compound & space group & system & functional & remark & result \\
\hline
Ti$_2$ZrScP$_2$(100) surface & I4mm & film 5.5 angstroms in thickness & N12 & - & near-Fermi-level density of states (DOS, window half-width ≈ 0.2 eV) 1.382 states/eV per atom \\
Co5Ag3 & P1 & Au substituting for Ag (next to 6 Ag and 6 Co), 1 in 12 & r²SCAN & doubtful: it includes the strain energy of another functional's geometry & substitution energy E$_{sub}$ -0.35 eV \\
Mg3Se2Te & Cc & (010) surface, 6.5 Å film & r²SCAN & - & electron affinity χ 3.00 eV \\
rock salt InTe & - & Bi$_{\mathrm{In}}$, 1 out of 16 & GGA-PBEsol & - & near-Fermi-level density of states (DOS, window half-width ≈ 0.4 eV) 0.441 states/eV per atom \\
Rh$_3$GeBi$_2$ & Cmc2$_1$ & - & DFT-LDA & - & near-Fermi-level density of states (DOS, window half-width ≈ 0.4 eV) 0.546 states/eV per atom \\
In$_2$Zn$_2$AgNaS$_6$ & Pm & - & GGA-PBEsol & - & bulk modulus B$_0$ 57 GPa \\
InPt$_2$Ba & P6$_3$/mmc & - & HSE & doubtful: it includes the strain energy of another functional's geometry & E$_{form}$ -0.80 eV atom⁻¹ \\
In$_4$CuNi & P4/mmm & - & r²SCAN & - & calculated bandgap energy 0.00 eV \\
L12 AgPd$_3$ & - & - & HSE & - & near-Fermi-level density of states (DOS, window half-width ≈ 0.2 eV) 0.761 states/eV per atom \\
Pt$_4$Ni$_4$Fe & I4/mmm & - & PET-OMat-S (machine-learned potential) & - & Hill shear modulus 89.29 GPa; polycrystalline Young's modulus (Hill) 232.8 GPa; C11 332.5 GPa; C12 107.5 GPa; C13 155.1 GPa; C33 275.0 GPa \\
Y$_3$Sb$_2$Te(11-20) surface & P-3m1 & film 8.6 angstroms in thickness & BLYP & doubtful: it includes the strain energy of another functional's geometry & specific surface energy 0.76 J m-2 \\
Sb2S2Se & C2/m & neutral Se vacancy, 30-atom cell, from the pure elements & r2SCAN+D3(BJ) & doubtful: it includes the strain energy of another functional's geometry & E$_f$ 1.64 eV \\